{"formula": "trilayer nickelate La438", "case": "(107)-oriented surface", "xc": "r2SCAN+U", "adsorption energy of H on an anion [eV]": -0.68}
{"formula": "Mg2CoTa2O8", "sg": "C2/c", "case": "(100)-oriented surface", "xc": "r2SCAN+U", "adsorption energy of H on an anion [eV]": 0.07}
{"formula": "TmCrO3", "sg": "Pnma", "case": "(121) surface", "xc": "r2SCAN+U", "adsorption energy of H on an anion [eV]": -0.82}
{"formula": "YMoO3", "sg": "Pnma", "case": "(100)-oriented surface", "xc": "r2SCAN+U", "adsorption energy of H on an anion [eV]": -0.24}
{"formula": "ilmenite cadmium titanate", "case": "(0001)-oriented surface", "xc": "DFT (r2SCAN)", "adsorption energy of H on an anion [eV]": 0.38}
{"formula": "MgTeO4", "sg": "P2/c", "case": "(11-1)-oriented surface, on: anion", "xc": "DFT (r2SCAN)", "adsorption energy of H on an anion [eV]": -1.25}
{"formula": "gamma-Fe2WO6", "case": "(010)-oriented surface", "xc": "DFT (r2SCAN)", "adsorption energy of H on an anion [eV]": -0.72}
{"formula": "K2Ti4O9 (potassium tetratitanate)", "sg": "C2/m", "case": "(010)-oriented surface, on: anion", "xc": "DFT (r2SCAN)", "adsorption energy of H on an anion [eV]": 0.13}